First-principles data

amorphous SiO2 with 4.1 OH per nm², carrying the product of O-H* + MoOF4 → O-MoOF3* + HF, reaction MoOF3* + H2 → MoHF3(OH)*, 1.45 nm² cell; r²SCAN+rVV10 (remark: not checked against measurements; one patch of a glass that a learned potential made; the slab has a lower form); transition-state energy relative to the adsorbed state 2.28 eV; apparent barrier (transition state vs. separated reactants) 2.19 eV; reaction energy with the products still adsorbed, referenced to the separated reactants 1.19 eV
cubic molybdenum (Mo) (space group Im-3m), solute element Ru at the (110)-oriented free surface, unreconstructed, with the step along [1-11], on the vicinal (5 4 -1) surface with terraces 11.5 Å wide, one Ru per 8.1 Å of step, with Ru attached to the step as an adatom; DFT-PBEsol; μ(Ru) 0.0 Bohr magnetons
self-trapped hole center in the peroxide configuration (q = +2) in amorphous In-Ga-Zn oxide (3:1:1 cation ratio), on atoms within a few Å of an O site at the top of the valence band, originally bonded to Ga at 1.83 Å, Zn at 2.03 Å, In at 2.10 Å, Fermi level at the conduction band minimum, against the perfect film; DD-PBE0 (remark: a learned potential made the glass; not checked against measurements, and a related check on crystals missed; one site in one model); E_f (q = +2) 3.73 eV
Y+Ta co-substituted Hf0.5Zr0.5O2 with the tetragonal P42/nmc structure (cation-site fractions: 12.5% Y, 12.5% Ta), stress-free, one quasi-random Hf12Zr12Y4Ta4O64 cell; DFT-r2SCAN (remark: the same calculation in r2SCAN+rVV10 missed its lab check); energy difference from the polar Pca2_1 phase, E − E(Pca2_1) 4.6 meV per formula unit
gas-phase dissociative ionization e⁻ + dmbd → CH3C(CH2)C(CH2)2⁺ + H + 2 e⁻, parent molecule: 2,3-dimethyl-1,3-butadiene; CCSD(T)//ωB97X-D3(BJ); thermodynamic energy threshold E_thr at 0 K 11.63 eV
non-crystalline Si3N4 with 4.3 surface NH2 and 4.3 surface NH per square nanometer, reaction N-H* + Hf(NMe2)4 → N-Hf(NMe2)3* + HNMe2 (Hf(NMe2)4 = tetrakis(dimethylamido)hafnium) at a full inhibitor layer of butyltrihydroxysilane (bound by Si(nBu)(OH)3 + NH2* → SiC4H11O3* + NH3; 3.4 per nm²), less one molecule per cell,, 1.16 nm² cell, gas at 10 Pa; transition-state theory on optB88-vdW//r²SCAN+rVV10 (remark: not checked against measurements; an unconfirmed saddle; its edge-sharing tetrahedra may be unusually reactive; one patch of a glass that a learned potential made; the reference layer relaxed to a lower form; the slab has a lower form; with estimated vibrations); log10(k/s⁻¹) from the adsorbed state at 250 °C -6.9
amorphous InGaZnO4 quenched at 3 K/ps, O atom (bonded to 2 In and 1 Zn; 3.13 Å from the defect) at an O vacancy holding one H (charge -1; as H on metal; the missing O was bonded to 3 Ga; nearest metals Ga at 1.9 Å, Ga at 2.4 Å, Ga at 2.5 Å, Ga at 2.7 Å and Zn at 3.4 Å); LAK on r²SCAN geometries (remark: such values missed their lab check; a learned potential made the glass; it may ionize in a larger cell; metals trap two of the electrons, and in HSE06 such forms are almost never as stable as charge +1); ¹⁷O quadrupolar coupling constant C_Q 6.14 MHz
bare Co(0001), Al atom (in AlCl; bonded to Cl, and to 3 Co of the surface) of reacted AlCl3 (split into AlCl (on Co) and 2 × Cl (on Co)), coverage 1.19 per nm²; r²SCAN on r²SCAN+rVV10 geometries (remark: other products may be lower); net Bader charge of the aluminum atom in the ground state 1.70 e; net Bader charge of the core-ionized aluminum atom, core-hole charge included 0.75 e; ΔN_Bader of the adsorbate (core-hole state minus ground state, overestimates charge transfer) 1.83
diamond cubic Si (space group Fd-3m), N on Si's site next to interstitial F, in its lowest form at each charge; DFT-HSE06; algebraically smallest eigenvalue of Pij, the elastic dipole tensor, in the 0 charge state (positive if the crystal expands) -16.9 eV; intermediate principal elastic dipole component, charge 0 (sign convention: positive = expansive) -15.1 eV; P1 in the 0 charge state (elastic dipole principal values ordered P1 ≥ P2 ≥ P3, positive for dilatation of the crystal) 14.2 eV
corundum (alumina), aluminum-site carbon complexed with a missing aluminum atom, charge -2, C3 symmetry, local vibrational mode: the highest of 2, 2-fold degenerate; DFT-r2SCAN (remark: its lab check passed, but had no case like this); ¹²C→¹³C isotope shift of the harmonic frequency for the defect's C atom -42.7 cm^-1
gas-phase dissociative ionization e⁻ + TeH(OMe) → TeH + OCH3⁺ (rearranged) + 2 e⁻; CCSD(T)//ωB97X-D3(BJ) (remark: not checked against measurements); thermodynamic energy threshold E_thr at 0 K 9.21 eV
V3PN (space group Cmcm); DFT-r2SCAN (remark: not checked against measurements); Sharvin conductance per unit area through the (111) plane 0.705 ×10¹⁵ S/m²; direction-averaged specific Sharvin conductance 0.650 ×10¹⁵ S/m²
zinc oxide (ZnO), zinc-site vanadium; DFT-HSE06; shortest V–O separation, defect charge +3 1.71 Å; Δr(V) from the lattice site, q = +3 0.01 Å; shortest V–O separation, defect charge +2 1.80 Å; Δr(V) from the lattice site, q = +2 0.02 Å; shortest V–O separation, defect charge +1 1.89 Å; Δr(V) from the lattice site, q = +1 0.03 Å
amorphous ZrF4, reaction ZrCl2* + 2 F* → Zr vacancy + ZrF2Cl2(g) at a top Zr atom (originally bonded to 6 F), 1.39 nm² cell; HSE06-D3(BJ)//r²SCAN+rVV10 (remark: not checked against measurements; a state may be metastable; one site of one small amorphous model); etch product desorption energy 2.40 eV
α-quartz germanium dioxide, oxygen-vacancy-assisted migration of oxygen-site nitrogen, path: the lowest for long-range travel, charge -1; DFT-HSE06 (remark: not checked against measurements); Em 3.50 eV
m-HfO2(001) with TiN(111) top and bottom electrodes, model's 62 O atoms bonded to four Hf in the monoclinic HfO2(001) in a stack; PBEsol on r²SCAN geometries (remark: atoms' shifts narrowly missed their lab check; one small model of the interface; the shift's zero is unsure by a few tenths of an eV); mean O 1s binding energy shift in the initial-state approximation with respect to the average line position in monoclinic HfO2(001) at 3 to 5.5 Å from the metal 0.18 eV; minimum initial-state (IS) core-level shift ΔEIS of O 1s, with the mean binding energy 3 to 5.5 Å away from the metal in monoclinic HfO2(001) taken as zero -0.20 eV; maximum initial-state contribution to the O 1s chemical shift with respect to the average over monoclinic HfO2(001) sites 3 to 5.5 Å from the metal 0.65 eV
zinc-blende AlP (space group F-43m), interstitial Ni; DFT-r2SCAN; shortest Ni–P separation, defect charge +2 2.33 Å; shortest Ni–P separation, defect charge +1 2.31 Å
a free-standing (0001) film of 5 cation layers cut from layered hexagonal (P63/mmc) AlN, indexed on a 3.3 × 3.3 × 4.1 Å cell, bare; HSE06 on r²SCAN+rVV10 geometries (remark: not checked against measurements; the k-mesh can miss a band edge); ionisation potential averaged over the two faces 6.19 eV; EA (average of both surfaces) 1.44 eV; calculated band gap Eg (counting any surface states) 4.8 eV
a free-standing (111) film of 2 cation layers cut from polar orthorhombic (Pca21) ZrO2, polar axis c, 1×2 cell, with 1 × (O²⁻ added on the positive face and O²⁻ taken off on the negative face) per 92 Å² cell, faces named by its polarization as cut; HSE06 on r²SCAN+rVV10 geometries (remark: not checked against measurements; the film left that phase as it relaxed, and what it became depends on the search; the k-mesh can miss a band edge); IE (positive polar face) 7.83 eV; ionisation energy I of the surface with negative bound charge 7.79 eV; electron affinity of the positive polar surface 2.45 eV; electron affinity (negative polarization face) 2.41 eV; calculated band gap Eg (counting any surface states) 5.4 eV
one Mo atom on free-standing monolayer 1H-MoSe2 with a vacancy of one Mo and all its six Se neighbours; RPBE on r²SCAN+rVV10 geometries (remark: not checked against measurements; the empty opening is metastable; leaving the opening costs more); trans-sheet penetration energy barrier measured from the as-landed position 0.84 eV; activation energy for penetration of the sheet from its lowest-energy site 0.89 eV
AlMe3 adsorbed on fluorinated hexagonal La2O3(0001), with 15.0 F per nm², coverage 0.83 per nm², intact; RPBE-D3//r²SCAN+rVV10 (remark: not checked against measurements; one of several forms of this termination; counts from the monomer, though the vapour can be largely dimers; the surface is metastable, as it has a lower form); Ead (negative values indicate attraction to the surface) -0.99 eV
amorphous In-Ga-O with In:Ga = 3:1, O atom (neighbours In at 1.99 Å (which has 5 O), In at 2.06 Å (5 O), In at 2.17 Å (6 O)), defect-free, quenched sample 4, 1 eV broadening, energy scale calibrated to ZnO's measured peak; r²SCAN with a full core hole (remark: such values missed their lab check; a learned potential made the glass); O K-edge absorption threshold (taken at a cross-section of 0.25 Mb) 531.00 eV; center of gravity of the O K-edge absorption from 528 to 548 eV 538.36 eV; location of the 1st of 2 maxima in the O K-edge absorption cross-section 533.2 eV; O K-edge absorption peak energy (2nd of 2 peaks) 538.7 eV
aluminum antimonide (AlSb), antimony-site boron; r²SCAN+rVV10; QTAIM charge of the B atom with the defect in the -2 charge state -2.85 e
c-boron arsenide, hydrogen in an interstitial position, charge -1; DFT-HSE06 (remark: from a small supercell, whose images affect the defect strongly); on-site force constant of H along the softest direction 5.2 eV/Å²; on-site force constant of H along the intermediate principal axis 5.2 eV/Å²; on-site IFC of H (stiffest axis) 20.8 eV/Å²